With DFT (LDA), we obtain for rhombohedral ordered Ga0.8Al0.2P in R3m, No. 160 (+2.4% biaxial strain in (0001), no Poisson relaxation) a hole conductivity effective mass (directional harmonic mean) of 0.203 m_e.

Calculations on La6HfSc2 in C2/m (C2/m order with 33% unlike pairs) with SevenNet-0 (machine-learned potential) yield a formation energy from the elements of 0.11 eV/atom.